crystal	case	theory	remark	ε(+1/-1) − E_VBM (monolayer WSe2) [eV]
an O dangling bond (backed by one Hf) near the interface of amorphous HfO2 on monolayer WSe2	1.3 Å into the amorphous HfO2 from interface 1	HSE06+D3(BJ)	one site in one model; this method missed its lab check	0.15